First-principles data

optB88-vdW//rev-vdW-DF2 run on SiCl₂F₂(ads) on IrSi(011) (b < a < c setting) with outermost Si layer (remark: the same calculation in rev-vdW-DF2 missed its lab check on binding energies) finished: adsorption free energy in the harmonic approximation at 200 °C and 10 Pa = 0.73 eV, adsorption free energy in the harmonic approximation at 300 °C and 10 Pa = 0.96 eV, adsorption free energy in the harmonic approximation at 400 °C and 10 Pa = 1.20 eV
DFT (r2SCAN) run on cubic indium oxide, Si–N defect pair (Si_In–N_O), charge +3, C1 symmetry, local vibrational mode: the 3rd highest of 6 (remark: its lab check passed, but had no case like this) finished: isotopic shift Δν in the harmonic approximation (³⁰Si relative to ²⁸Si at the Si atom of the defect) = -11.0 cm^-1, harmonic isotopic shift on replacing ¹⁶O with ¹⁸O at a site 1.73 Å from the defect's Si = -11.5 cm^-1
r2SCAN with semicore states run on indium zinc oxide (amorphous, 1 In per 5 Zn), O atom (bonded to 1 In and 3 Zn at 1.93 to 2.26 Å), defect-free, melt-quenched sample 1 (remark: such values missed their lab check; a learned potential made the glass; the sign means little, as η is near 1) finished: ¹⁷O quadrupole coupling C_Q (eQV_zz/h) = -0.78 MHz
hybrid DFT (HSE06) run on beta-silicon nitride, Cr atom occupying a Si lattice site (Cr_Si), charge -1, spin 3/2, about Cs symmetry, nucleus: Si with 4 N at 1.68 to 1.76 Å, 3.0 Å from the atom with the most spin, mean of 2 alike (remark: the isotropic part lacks core polarization) finished: A_iso(²⁹Si) = -3.14 MHz, anisotropic HF interaction constant b for ²⁹Si (defined by A∥ = a + 2b) = -0.75 MHz